| Formula | Space group | Case | Functional | Calculated electronic band gap [eV] |
|---|---|---|---|---|
| FeC6Sn2N6 | P-3 | sheet, 1 layer | PBEsol+DMFT | 4.14 |
| Bi2NiAu | P-3m1 | (10-10) facet, 7.5 Å thick film | HSEsol+SOC | 0.00 |
| YScPd | Pnma | - | r2SCAN | 0.00 |
| Ag5CuAs2S8 | C2 | - | HSE06 | 1.45 |